First-principles data

t-ZrO2:Al (P42/nmc) with 12.5% Al on the cation sublattice and 3.12% charge-compensating V_O on the O sublattice, in-plane lattice fixed to the polar phase's (111) plane at 0% biaxial strain, most stable orientation of this phase, one Zr28Al4O62 special quasirandom structure
functional: LDA
remark: not checked against measurements; the tetragonal cell is distorted, and is tetragonal only on average
shortest cell edge in the pseudocubic setting: 5.000 Å
pseudocubic lattice parameter b_pc, with a_pc ≤ b_pc ≤ c_pc: 5.037 Å
longest pseudocubic lattice constant: 5.120 Å

Al2Au (space group No. 225), Li incorporated on the Au sublattice (Li_Au)
functional: PBEsol on r²SCAN geometries
remark: not checked against measurements
solution energy of Li relative to bulk Li and bulk Au: 2.37 eV

an O vacancy near the interface of Al2O3 on As-terminated In0.5Ga0.5As(001), 4.6 Å into the amorphous Al2O3 from interface 2, the lower As-terminated (001) face of In0.5Ga0.5As against Al2O3, at a site bonded to 3 Al
functional: HISS
remark: one site in one model; shallow levels aren't counted
sole stable charge state within the In0.5Ga0.5As band gap: 0.00 e

Ni(111) (one adatom), reaction Ni* + 2 CH3COOH(g) → Ni(CH3COO)2(g) + H2(g) at the added Ni atom (originally bonded to 3 Ni), 1.30 nm² slab cell
functional: r²SCAN+rVV10
remark: not checked against measurements; a structure isn't fully relaxed; another spin state is close in energy
energy change of the overall reaction per etched atom: -0.05 eV

PtAl2 (space group Fm-3m), Bi on Pt's site
functional: RPBE on r²SCAN geometries
remark: not checked against measurements
solution energy of Bi relative to bulk Bi and bulk Pt: 3.22 eV

parallel bilayer of CdI2-type ZnBr2 on ZrSe2 sliding from AbC AbC to AbC BcA stacking, registry given bottom first, anions in caps, strained to a shared lattice constant a
functional: LDA
remark: not checked against measurements; rough, as the gap is nearly or fully closed
change in the electrostatic potential discontinuity, top-side minus bottom-side vacuum: -82.8 mV
half the magnitude of the change in 2D out-of-plane polarization on switching: 0.366 pC/m
sliding barrier out of AbC AbC stacking: 22.94 meV per unit cell
area-normalized sliding barrier from AbC AbC stacking: 1.950 meV Å⁻²
barrier to interlayer sliding from the AbC BcA stacking order: 5.04 meV per unit cell
max. interlayer shear stress τ_max leaving AbC AbC stacking order: 388 MPa

cubic BN, Cr incorporated on the B sublattice (Cr_B), charge +1, spin 1, about Td symmetry, nucleus: Cr with 4 N at 1.77 Å, part of the defect and with the most spin
functional: PBEsol on HSE06 geometries
site spin magnetisation (Voronoi-cell integration): 1.838 electrons

bare (001) surface of β-Mo2N, etch step CH3F(g) → CH3 (on 1 Mo) + F (on 1 Mo) (CH3F breaking its C-F bond), 1.44 nm² slab cell
functional: transition-state theory on RPBE//r²SCAN+rVV10
remark: not checked against measurements; its electronic state is in doubt; r2SCAN+rVV10's magnetism here may be an artefact; the surface is metastable, as it has a lower form
log10 r (r in s⁻¹ per free site) from the gas phase at 1 Torr, 25 °C: -9.4
log10 r (r in s⁻¹ per free site) from the gas phase at 1 Torr, 250 °C: -3.9
log10 r (r in s⁻¹ per free site) from the gas phase at 1 Torr, 600 °C: -0.7

(101)-oriented alpha-cristobalite SiO2 with 4.9 Q3 Si-OH surface sites per nm², band of the O-H stretch of weakly hydrogen-bonded OH bonded to Si (the higher in wavenumber of 2 such; 2 modes per cell) at the reacting site before the step O-H* + SiMe2(NMe2)2 → O-SiMe2(NMe2)* + HNMe2, 1.6 nm² per periodic cell
functional: PBEsol
remark: not checked against measurements
IR intensity per cell with the field normal to the surface: 2.9 km/mol

wurtzite BeO (space group P63mc), Pb on Be's site, with the pure elements as reservoirs
functional: HSE06
remark: not converged with the cell's size; not checked against measurements
formation energy (charge -4, Fermi level at VBM): 43.83 eV

aqueous cleavage of the Sn-O bond of Sn(OH)3-OGa(OH)2(H2O) (a cluster model of an oxide of In, Ga, Zn or Sn, such as IGZO or ITO) by water, hydrolyzed in pure water, 3 more waters included explicitly
functional: ωB97M-V/C-PCM//B3LYP-D4
remark: this method missed its lab check; includes the metal's uptake of water; the metal may hold too few waters; forms with a further bridge, which can be much lower, were left out
ΔG_RC relative to isolated reactants (T = 25 °C): -79.7 kJ/mol
Gibbs free energy of the product complex relative to the separated reactants at 25 °C: -54.6 kJ/mol

amorphous In-Ga-Zn oxide (In:Ga:Zn = 10:1:1), Ga atom (bonded to 4 O; 3.79 Å from the defect) at an O vacancy with one H 2.5 Å away (charge -1; as H on metal; the missing O was bonded to 2 In and 1 Ga; the metals nearest to the vacant site are In at 1.4 Å, Ga at 1.6 Å, In at 2.2 Å, In at 3.2 Å and In at 3.5 Å)
functional: r2SCAN
remark: such values missed their lab check; a learned potential made the glass; metals trap two of the electrons, and in HSE06 such forms are almost never as stable as charge +1
⁷¹Ga quadrupolar coupling constant C_Q: 20.0 MHz
asymmetry parameter of the nuclear quadrupole interaction: 0.66

ordered Mg0.75Cd0.25Te (space group No. 215), Cr incorporated on the Mg sublattice (Cr_Mg), atomically ordered alloy
functional: r²SCAN+rVV10 with HSE06 band edges
remark: this method missed its lab check
lowest stable net charge: -1 e

AlTi2N (space group No. 194), Ga diffusion by exchange with a vacancy, substitutional on the Al site, paired with V_Al
functional: optB86b-vdW on r²SCAN geometries
remark: not checked against measurements
solute–vacancy binding energy (positive = attractive): 0.06 eV

Si, B interstitial (B_i), defects of charge -1 at 1 × 10²⁰ cm⁻³, no scattering by free electrons or holes
functional: HSE06 (partly with r²SCAN force constants) + T-matrix and Boltzmann transport
remark: the same calculation in r2SCAN missed its lab check on dopants that give free carriers; rough, as its electronic state depends on the k-points
average phonon-defect scattering rate at 1 THz: 0.30 ns⁻¹
average phonon-defect scattering rate at 1.5 THz: 1.8 ns⁻¹
average phonon-defect scattering rate at 2 THz: 8.4 ns⁻¹
average phonon-defect scattering rate at 3 THz: 120 ns⁻¹
average phonon-defect scattering rate at 4 THz: 140 ns⁻¹
average phonon-defect scattering rate at 6 THz: 120 ns⁻¹

bare monoclinic ZrO2(-111), band of the Mo-O stretch of O bonded to Mo and Zr (the higher in wavenumber of 2 such; one mode per cell) at the reacting site after the step MoO2Cl2 → MoO2Cl* + Cl*, 1.3 nm² cell
functional: rev-vdW-DF2
remark: not checked against measurements; the product may have lower forms
IR intensity per cell with the field normal to the surface: 9.0 km/mol

SiF3-C2H5 cluster (modelling a low-k film, as deposited or after a plasma) undergoing Si-C bond cleavage by OH⁻ in water, 3 additional explicit H₂O, etchant at 1 mol L⁻¹, associative reaction path
functional: r²SCAN-D4/SMD//B3LYP-D4
remark: this method missed its lab check; the change with temperature is unreliable
per-bond log10 TST rate (rate in s⁻¹) for 1 M etchant at T = 80 °C: -5.8

a free-standing (101) film of 8 cation layers cut from polar orthorhombic (Pca21) Hf0.5Zr0.5O2, polar axis c, Hf and Zr in alternate planes, with 3 × (O added as a peroxide) on each face per 37 Å² cell
functional: r²SCAN+rVV10
remark: not checked against measurements
(d_1,2 − d_bulk)/d_bulk for cation planes numbered from the +P face: -7.6 %
(d_2,3 − d_bulk)/d_bulk for cation planes numbered from the +P face: 13.6 %
(d_3,4 − d_bulk)/d_bulk for cation planes numbered from the +P face: 4.3 %
(d_4,5 − d_bulk)/d_bulk for cation planes numbered from the +P face: -0.9 %
(d_5,6 − d_bulk)/d_bulk for cation planes numbered from the +P face: 5.6 %
(d_6,7 − d_bulk)/d_bulk for cation planes numbered from the +P face: 0.6 %

TiRu (space group No. 221), Na incorporated on the Ti sublattice (Na_Ti)
functional: optB86b-vdW on r²SCAN geometries
remark: not checked against measurements; may not be converged with the cell's size
solution energy of Na relative to bulk Na and bulk Ti: 3.25 eV

bixbyite In2O3 (space group No. 206), Ru incorporated on the In sublattice (Ru_In), In site with 6 O ligands, mean bond length 2.18 Å, net spin moment 3 μB when the charge is +2 and 2 μB when it is +1
functional: r2SCAN
configuration-coordinate difference ΔQ between the q = +2 and q = +1 equilibrium geometries: 1.35 amu^½ Å
maximum atomic displacement between charge states +2 and +1: 0.09 Å

rutile SnO2 (space group P42/mnm), Zn on Sn's site, charge +1, spin 3/2, about Cs symmetry, nucleus: O with 2 Sn at 2.15 to 2.16 Å and 1 Zn at 2.36 Å, with the most spin, mean of 2 alike
functional: HSE06
remark: a lower, rearranged state exists
local p-channel spin population (PAW-sphere projection): 0.734 electrons

4H-SiC (space group No. 186), Be incorporated on the Si sublattice next to B incorporated on the C sublattice (Be_Si–B_C), lowest-energy structure taken separately for each charge
functional: r2SCAN
remark: the pair may not be bound; not checked against measurements
V_rel (q = -3, E_F = VBM): 4.8 Å3
V_rel (q = -3, E_F = CBM): 3.7 Å3
change in formation energy per unit tensile biaxial strain in the (001) plane for charge state -3 with the Fermi level at the valence band maximum: -29 meV/%
strain derivative of the defect formation energy for uniaxial stress along [100] (tensile strain positive), charge state -3, E_F at the VBM, minimum over defect orientations: -13 meV/%
maximum strain derivative of the defect formation energy over orientations, uniaxial tension along [100], charge state -3, Fermi level at the VBM: -11 meV/%

AlHI(ads) → AlH(ads) + I(ads) on Al/Cu-terminated θ-CuAl2(101)
functional: RPBE//rev-vdW-DF2
E_TS − E_IS, with the adsorbed reactant as initial state: 0.37 eV

pristine β-Si3N4(0001), C atom (in C5H5; bonded to H and 2 C; one of 4 alike) of reacted MgCp2 (split into C5H5Mg (on N and Si) and C5H5 (on Si)), adsorbate coverage of 0.67 per nm²
functional: r²SCAN on r²SCAN+rVV10 geometries
remark: the surface is metastable, as it has a lower form; other products may be lower
ground-state q_Bader(C): -0.17 e
net Bader charge of the core-ionized carbon atom, core-hole charge included: -1.25 e
change in adsorbate Bader electron population from the ground state to the core-hole state (overestimates electron transfer): 0.21
difference between the highest and lowest initial-state C 1s shifts of like atoms: 0.26 eV

polar orthorhombic (Pca21) ZrO2 with Ba on 6.25% of the cation sites and compensating vacancies on 3.12% of the O sites, in-plane lattice fixed to the polar phase's (111) plane at +2% biaxial strain, most stable orientation of this phase, one Zr30Ba2O62 special quasirandom structure
functional: r²SCAN+rVV10
remark: the best-oriented polar phase is strongly distorted
effective CN of Ba: 7.3
mean bond length around Ba: 2.644 Å
effective CN of Zr: 6.4
mean bond length around Zr: 2.142 Å
effective CN of O: 3.2
mean bond length around O: 2.145 Å

amorphous In-Ga mixed oxide with a molar In-to-Ga ratio of 2:1, O atom (bonded to 2 In and 1 Ga; 1.50 Å from the defect) at interstitial H (charge -1; as a hydroxyl; nearest metals Ga at 2.4 Å, In at 2.5 Å, In at 2.7 Å, In at 2.7 Å and In at 2.8 Å)
functional: r2SCAN
remark: not checked against measurements; a learned potential made the glass; metals trap two of the electrons, and in HSE06 such forms are almost never as stable as charge +1; without the cell's charged background, about 0.2 eV higher per unit of positive charge; with the core hole its sign may differ
O 1s BE shift (initial state only) vs. mean O BE of the defect-free film: 0.05 eV
O 1s BE shift (initial state only, same atom, defective minus pristine): 0.17 eV

amorphous In-Zn mixed oxide with a molar In-to-Zn ratio of 1:1, O atom (bonded to 2 In and 1 Zn; 3.59 Å from the defect) at an O vacancy holding one H (charge +1; as H on metal; the missing O was bonded to 1 In and 2 Zn; nearest metals Zn at 1.8 Å, In at 2.1 Å, Zn at 2.4 Å, Zn at 3.4 Å and Zn at 3.5 Å)
functional: HSE06 on r²SCAN geometries
remark: such values missed their lab check; a learned potential made the glass; the structure isn't a minimum in HSE06
¹⁷O quadrupolar coupling constant C_Q: 4.03 MHz

amorphous In-Ga-Zn oxide (In:Ga:Zn = 3:1:1), In atom (bonded to 6 O; 3.41 Å from the defect) at an O vacancy holding two H (charge 0; as two H on metals; the missing O was bonded to 3 In and 1 Zn; nearest metals In at 2.1 Å, In at 2.1 Å, Zn at 2.3 Å, In at 2.5 Å and Zn at 2.9 Å)
functional: HSE06 on r²SCAN geometries
remark: such values missed their lab check, which had only other elements; a learned potential made the glass
C_Q(¹¹⁵In): -141 MHz

amorphous InGaZnO4 with a surface OH density of 6.9 nm⁻², surface O atom (bonded to Ga and In, and to Ta of the adsorbate; 0.4 Å below the adsorbate-free surface's top heavy atom) beside the adsorbed product of the step O-Ta(NMe2)4* + H2O → O-Ta(NMe2)3(OH)* + HNMe2 (earlier: Ta(NMe2)5 binds at O-H and loses NMe2 as HNMe2), adsorbate coverage of 0.86 per nm²
functional: PBEsol ΔSCF on r²SCAN+rVV10 geometries
remark: its lab check passed, but had no case like this; one small patch, and a learned potential made the glass; the surface is metastable, as it has a lower form; the product may have lower forms
E_B(O 1s) (adsorbate-free surface E_vac = 0, calibrated to one experimental line): 534.92 eV
O 1s BE shift from the substrate signal: 0.28 eV

gaseous Zn(SiCl3)Cl, name: chloro(trichlorosilyl)zinc
functional: binary-encounter-Bethe (BEB) theory on G0W0 levels//ωB97X-D3(BJ)
remark: not checked against measurements
ionization rate constant K_iz for Maxwellian electrons at T_e = 2 eV: 3.3e-16 m³/s
ionization rate constant K_iz for Maxwellian electrons at T_e = 3 eV: 3.3e-15 m³/s
ionization rate constant K_iz for Maxwellian electrons at T_e = 5 eV: 2.4e-14 m³/s
ionization rate constant K_iz for Maxwellian electrons at T_e = 10 eV: 1.3e-13 m³/s

Si dangling bond (backed by two Si and one Ge) with added F near the interface of HfO2/SiO2 on Si0.5Ge0.5(001) strained to Si, 0.6-Å depth in Si0.5Ge0.5 relative to interface 4, where the lower (001) face of Si0.5Ge0.5 meets SiO2
functional: HSE06
remark: one site in one model
integrated spin density in charge state 0: 0.00 μ_B
d(F–Si), shortest bond of the F atom, q = 0: 1.612 Å
intrinsic atomic orbital (IAO) partial charge of F in charge state 0: -0.53 e

GaP, Pd interstitial (Pd_i), at the lowest point of the migration energy curve
functional: HSE06
remark: not checked against measurements
relaxation volume ΔV_rel of the 0 charge state: 9.7 Å3